Crystal  System  Method  Remark  ⟨M–O⟩ bond length of 2-coordinated O at the positive polar (P⁺) termination [Å]  ⟨q_Bader⟩ of O_2c at the positive polar surface [e]  ⟨M–O⟩ bond length of 3-coordinated O at the positive polar (P⁺) termination [Å]  ⟨q_Bader⟩ of O_3c at the positive polar surface [e]  ⟨M–O⟩ bond length of 4-coordinated O at the positive polar (P⁺) termination [Å]  ⟨q_Bader⟩ of O_4c at the positive polar surface [e]
freestanding (001)-oriented HfO2 thin film 6 cation layers thick, cut from the ferroelectric orthorhombic Pca2_1 phase  bulk P ∥ c, 1×2 cell, 1 × [OH⁻(ads) on the +P face, H⁺(ads) on the −P face] per 52 Å² cell  r2SCAN+rVV10  not checked against measurements  1.97  -1.24  2.09  -1.33  2.25  -1.37